Simulation summary

Calculations on the trigonal Pd<sub>2</sub>TeSe<sub>6</sub>(0001) surface in P-31m, No. 162 (9.7 Å film) with MVS yield a near-Fermi-level density of states (DOS, window half-width ≈ 0.2 eV) of 0.422 states/eV per atom.
With r2SCAN+D3(BJ)-ATM, we obtain for the (100) surface of Sc4Ga2O in I4/mmm (6.3 Å film) a near-Fermi-level density of states (DOS, window half-width ≈ 0.2 eV) of 1.012 states/eV per atom.
Calculations on the trigonal Pt<sub>2</sub>YMgSi<sub>2</sub>(11-20) surface in P-3m1, No. 164 (8.4 Å film) with r2SCAN+SOC yield a near-Fermi-level density of states (DOS, window half-width ≈ 0.2 eV) of 0.497 states/eV per atom.
Calculations on the (110) surface of Mg13Mn in C2/m (14.2 Å film) with r2SCAN (remark: not the ground state) yield a near-Fermi-level density of states (DOS, window half-width ≈ 0.2 eV) of 0.458 states/eV per atom and a largest local spin magnetic moment μ<sub>spin</sub> of 3.886 Bohr magnetons.